formula; system; method; remark; s-channel spin population in the atom's projector augmented-wave sphere [electrons]; on-site p spin magnetisation within the PAW radius [electrons]; d spin density integrated over the atom's PAW sphere [electrons]
a-InGaZnO4 (low density, 4.75 g/cc); "In atom (neighbours O at 2.12, 2.13, 2.18 and 2.32 Å; nearest metal Ga at 2.97 Å; 1.69 Å from the defect) with the most spin in its sphere at an O vacancy holding one H (charge 0; as H on metal; the missing O was bonded to 1 In, 1 Ga and 1 Zn; nearest metals In at 1.7 Å, Zn at 2.2 Å, Zn at 3.2 Å, In at 3.4 Å and Ga at 3.4 Å)"; HSE06 on r2SCAN geometries; "a learned potential made the glass; this form is never the stable one in HSE06"; 0.204; 0.096; 0.002